DFT results

HSE run on wurtzite GaN in P63mc, Cu on Ga's site, charge +1, spin 3/2, about C3v symmetry, nucleus: Ga with 4 N at 1.93 to 1.97 Å, 3.2 Å from the atom with the most spin, mean of 9 alike finished: quadrupole coupling eQVzz/h of ⁶⁹Ga = 10.4 MHz, field-gradient asymmetry η = 0.35, net spin on the atom (in its Voronoi cell) = 0.000 electrons, net s spin on the atom (in its PAW sphere) = -0.004 electrons, net p spin on the atom (in its PAW sphere) = -0.001 electrons, net d spin on the atom (in its PAW sphere) = 0.007 electrons
PBEsol on HSE06 geometries run on monoclinic InGaZnO4 in P2/m, substitutional Si on the Ga site neighboring a Zn vacancy, Ga and Zn ordered in rows, charge 0, spin 1/2, about C1 symmetry, nucleus: Ga with 4 O at 1.83 to 1.88 Å, 2.45 Å from the atom with the most spin (remark: this charge is never the stable one) finished: quadrupole coupling eQVzz/h of ⁶⁹Ga = -16.0 MHz, net spin on the atom (in its Voronoi cell) = -0.003 electrons
r²SCAN on HSE06 geometries run on monoclinic Ga2O3, substitutional N on the O site neighboring a H interstitial defect, charge +1, spin 1/2, on the O site with 3 Ga at a mean 1.87 Å, about C1 symmetry, nucleus: Ga with 3 O at 1.80 to 1.94 Å and 1 N at 1.87 Å, 1.87 Å from the atom with the most spin (remark: this charge is never the stable one) finished: quadrupole coupling eQVzz/h of ⁶⁹Ga = 42.0 MHz, net spin on the atom (in its Voronoi cell) = -0.003 electrons
HSE run on α-quartz SiO2, substitutional Ga on the Si site neighboring substitutional N on the O site, charge +1, spin 1/2, about C1 symmetry, nucleus: Ga with 3 O at 1.74 to 2.06 Å and 1 N at 1.95 Å, part of the defect, 1.95 Å from the atom with the most spin finished: quadrupole coupling eQVzz/h of ⁶⁹Ga = -58.8 MHz, field-gradient asymmetry η = 0.89, net spin on the atom (in its Voronoi cell) = -0.005 electrons, net s spin on the atom (in its PAW sphere) = -0.005 electrons, net p spin on the atom (in its PAW sphere) = -0.007 electrons, net d spin on the atom (in its PAW sphere) = 0.004 electrons